Calculated properties

r²SCAN run on tetragonal Pd5Ca2Sb2 in P4/mmm, no. 123 finished: R(450 nm) = 48 %, R(550 nm) = 55 %, R(633 nm) = 53 %, R(650 nm) = 53 %
r²SCAN run on rhombohedral Pd3CuSe6 in R3, no. 146 finished: R(450 nm) = 62 %, R(550 nm) = 61 %, R(633 nm) = 59 %, R(650 nm) = 59 %
r²SCAN+rVV10 run on rhombohedral LaBaS2 in R-3m, no. 166 finished: R(450 nm) = 6 %, R(550 nm) = 9 %, R(633 nm) = 10 %, R(650 nm) = 9 %
r²SCAN run on tetragonal Ag2MgSb in I4/mmm, no. 139 finished: R(450 nm) = 54 %, R(550 nm) = 53 %, R(633 nm) = 59 %, R(650 nm) = 60 %
r²SCAN run on monoclinic AgAsSeS in Pm, no. 6 finished: R(450 nm) = 36 %, R(550 nm) = 41 %, R(633 nm) = 40 %, R(650 nm) = 40 %
r²SCAN run on ScMg3 in Pm-3m finished: R(450 nm) = 55 %, R(550 nm) = 48 %, R(633 nm) = 53 %, R(650 nm) = 56 %
r²SCAN run on MoRh2Al8 in Immm finished: R(450 nm) = 45 %, R(550 nm) = 44 %, R(633 nm) = 44 %, R(650 nm) = 44 %
r²SCAN run on orthorhombic AlZn5Ag2 in Pbam, no. 55 finished: R(450 nm) = 78 %, R(550 nm) = 85 %, R(633 nm) = 86 %, R(650 nm) = 86 %
r²SCAN run on monoclinic In2Zn2Ag in C2/c, no. 15 finished: R(450 nm) = 81 %, R(550 nm) = 81 %, R(633 nm) = 80 %, R(650 nm) = 80 %
r²SCAN run on hexagonal Al3PtNi2Zr3 in P-62m, no. 189 finished: R(450 nm) = 52 %, R(550 nm) = 54 %, R(633 nm) = 54 %, R(650 nm) = 54 %
r²SCAN run on monoclinic Ir2Ca3As4 in C2/m, no. 12 finished: R(450 nm) = 42 %, R(550 nm) = 44 %, R(633 nm) = 44 %, R(650 nm) = 44 %
r²SCAN+U run on cubic Mn6Mg4RbO15 in Im-3m, no. 229 finished: R(450 nm) = 16 %, R(550 nm) = 10 %, R(633 nm) = 7 %, R(650 nm) = 7 %
r²SCAN run on Mg2IrP in Amm2 finished: R(450 nm) = 50 %, R(550 nm) = 48 %, R(633 nm) = 54 %, R(650 nm) = 56 %
r²SCAN+rVV10 run on rhombohedral ordered Sr0.5Ca0.5Cu in R3m, no. 160 finished: R(450 nm) = 49 %, R(550 nm) = 66 %, R(633 nm) = 74 %, R(650 nm) = 74 %
r²SCAN run on rhombohedral Ag3Mg2Sc2 in R-3m, no. 166 finished: R(450 nm) = 46 %, R(550 nm) = 50 %, R(633 nm) = 57 %, R(650 nm) = 58 %
r²SCAN run on Fe4Ir2InSi in P-4m2 finished: R(450 nm) = 47 %, R(550 nm) = 55 %, R(633 nm) = 59 %, R(650 nm) = 58 %
r²SCAN+rVV10 run on hexagonal scandium diiodide in P6_3mc, no. 186 finished: R(450 nm) = 14 %, R(550 nm) = 10 %, R(633 nm) = 7 %, R(650 nm) = 6 %
r²SCAN run on YPt4GaAl2 in R-3m finished: R(450 nm) = 55 %, R(550 nm) = 66 %, R(633 nm) = 67 %, R(650 nm) = 67 %
r²SCAN run on trigonal Cu2MgLaGe2 in P-3m1, no. 164 finished: R(450 nm) = 45 %, R(550 nm) = 44 %, R(633 nm) = 46 %, R(650 nm) = 47 %
r²SCAN run on La3Pd2CuAl3 in P-62m finished: R(450 nm) = 52 %, R(550 nm) = 58 %, R(633 nm) = 59 %, R(650 nm) = 59 %
r²SCAN run on hexagonal CoTi3Zr3As2 in P-62m, no. 189 finished: R(450 nm) = 47 %, R(550 nm) = 45 %, R(633 nm) = 53 %, R(650 nm) = 54 %
r²SCAN+rVV10 run on monoclinic CuAgYTe3 in P2_1/m, no. 11 finished: R(450 nm) = 34 %, R(550 nm) = 31 %, R(633 nm) = 31 %, R(650 nm) = 31 %
r²SCAN run on rhombohedral Cr7Ta6 in R-3m, no. 166 finished: R(450 nm) = 63 %, R(550 nm) = 63 %, R(633 nm) = 62 %, R(650 nm) = 62 %
r²SCAN run on orthorhombic Y3GeS2 in Immm, no. 71 finished: R(450 nm) = 30 %, R(550 nm) = 31 %, R(633 nm) = 30 %, R(650 nm) = 30 %
r²SCAN run on Ni2AlSi3 in C2221 finished: R(450 nm) = 49 %, R(550 nm) = 48 %, R(633 nm) = 44 %, R(650 nm) = 44 %
r²SCAN run on cubic Al2NiZr3C in Fd-3m, no. 227 finished: R(450 nm) = 44 %, R(550 nm) = 51 %, R(633 nm) = 56 %, R(650 nm) = 57 %
r²SCAN run on tetragonal LaBaB12 in P4/mmm, no. 123 finished: R(450 nm) = 29 %, R(550 nm) = 27 %, R(633 nm) = 19 %, R(650 nm) = 17 %
r²SCAN run on tetragonal SnAgCa2 in P4/mmm, no. 123 finished: R(450 nm) = 48 %, R(550 nm) = 48 %, R(633 nm) = 55 %, R(650 nm) = 57 %
r²SCAN+rVV10 run on monoclinic Sn4AsTe2S in P2/m, no. 10 finished: R(450 nm) = 69 %, R(550 nm) = 72 %, R(633 nm) = 70 %, R(650 nm) = 70 %
r²SCAN run on Ca4AgZn3 in Pmm2 finished: R(450 nm) = 63 %, R(550 nm) = 70 %, R(633 nm) = 75 %, R(650 nm) = 76 %
r²SCAN+rVV10 run on monoclinic Y4Sb2PS in P2/m, no. 10 finished: R(450 nm) = 34 %, R(550 nm) = 32 %, R(633 nm) = 33 %, R(650 nm) = 34 %
r²SCAN run on orthorhombic Ir3SrSi2 in Imma, no. 74 finished: R(450 nm) = 47 %, R(550 nm) = 37 %, R(633 nm) = 47 %, R(650 nm) = 50 %